crystal & space group & case & method & remark & result \\
\hline
Hf2Ir2Co2InGa & P-4m2 & neutral Ir vacancy, 32-atom cell & r2SCAN & - & density of states N(E) averaged over approximately E$_F$ ± 0.4 eV 0.372 states/eV per atom; spin polarisation near the Fermi level 31.19 %; M$_{tot}$ per cell 8.543 μ_B; largest local spin magnetic moment μ$_{spin}$ 1.480 μ_B \\
Pt$_2$PuSi$_2$ & P4/nmm & - & SCAN+rVV10 & not the ground state & density of states N(E) averaged over approximately E$_F$ ± 0.4 eV 1.773 states/eV per atom; spin polarisation near the Fermi level 74.95 %; largest local spin magnetic moment μ$_{spin}$ 5.247 μ_B \\
VIr3 & Pm-3m & Au substituting for V, 1 in 8 & rev-vdW-DF2 & - & density of states N(E) averaged over approximately E$_F$ ± 0.4 eV 0.734 states/eV per atom \\
Sc$_8$C$_3$Se$_3$O & R-3m & substitutional N on the C site, substituted fraction x = 1/6 & LDA & - & density of states N(E) averaged over approximately E$_F$ ± 0.4 eV 0.424 states/eV per atom \\
Sn$_2$NiCu$_3$Ag$_2$ & Pmm2 & neutral Cu on the Sn site (site 1 of 2), 32-atom supercell & r2SCAN+rVV10 & - & density of states N(E) averaged over approximately E$_F$ ± 0.4 eV 0.367 states/eV per atom \\
AuPd$_6$Pt & P4/mmm & - & LDA & - & density of states N(E) averaged over approximately E$_F$ ± 0.4 eV 1.598 states/eV per atom \\
Si2CGe & Pmc21 & - & WC & - & density of states N(E) averaged over approximately E$_F$ ± 0.4 eV 0.090 states/eV per atom \\
Hf$_5$C$_4$N & C2/m & neutral N on the C site (site 2 of 2), 30-atom supercell & BEEF-vdW & - & density of states N(E) averaged over approximately E$_F$ ± 0.4 eV 0.178 states/eV per atom \\